r2SCAN gives Li₄CaMgO₄ (P3̄m1) a net spin moment of 0.00 μB/atom. a learned potential, on a structure that the potential relaxed and DFT didn't predicts that NiPd2Au (P4/nmm) has a MLIP-relaxed volume (no DFT relaxation) of 14.34 A^3/atom, an E_f (MLIP energy and geometry, not DFT-relaxed) of -0.004 eV atom⁻¹ and a MLP-predicted formation energy with respect to competing phases for a structure relaxed by the MLP only, without DFT of 62 meV/atom. PET-MAD, harmonic (on a structure that the potential relaxed and DFT didn't) gives LaBC₅ (I4₁md) a minimum optical mode frequency at Γ from a machine-learning force field (MLFF, imaginary modes negative) of 99 cm^-1, a highest Γ-point phonon frequency without LO-TO splitting (machine-learning potential) of 1219 cm^-1, a phonon ω_min over cell-doubling q (ML potential, < 0 if imaginary) of 45 cm^-1, a largest imaginary phonon frequency from a machine-learning potential (given as negative, 0 if none) of 0 cm^-1, a maximum phonon frequency (machine-learning potential) of 1219 cm^-1 and a ⟨ωph⟩ (ML potential) of 627 cm^-1. r2SCAN gives CsBa₂ZrS₄F (I4/mcm) a net spin moment of 0.00 μB/atom. r2SCAN gives CaWMoO7 (P1) a formation energy from the elements of -2.54 eV atom⁻¹. HSE06 gives RbLuSe₂ (R3̄m) a calculated minimum direct energy gap of 3.60 eV. r2SCAN+U gives Na₅Mn₃O₈ (C2) a mass density of 4.12 g/cm^3 and an energy above the convex hull of competing phases of 67 meV/atom. r2SCAN+rVV10 gives Na2Sb2(C2O4)F6 (C2/c) a calculated bandgap of 3.34 eV. PBE predicts that RuVSe (F4̄3m) has a net spin moment of 0.32 μB/atom. r2SCAN predicts that Ca₂MnSbO₆ (P1̄) has a mass density of 5.01 g/cm^3, an energy above the convex hull of competing phases of 3 meV/atom and a cohesive energy per atom of 5.19 eV atom⁻¹. r2SCAN gives PbHfO₄ (P2₁2₁2) a net spin moment of 0.00 μB/atom. r2SCAN+D4 predicts that NSe₂Cl₃ (P1̄) has a calculated bandgap of 1.27 eV. r2SCAN+U predicts that Ba3Fe2TeO9 (P-3m1) has an atomic volume of 13.3 A^3/atom. r2SCAN+rVV10 predicts that Na₂NiSe₂ (C2/m) has a net spin moment of 0.00 μB/atom. r2SCAN predicts that Yb₂SnS₄ (Cmmm) has a formation energy from the elements of -1.63 eV atom⁻¹. PBE predicts that GdOs₂B₂ (Fddd) has a shear modulus μ of 59.2 GPa and a tensile modulus of 161 GPa.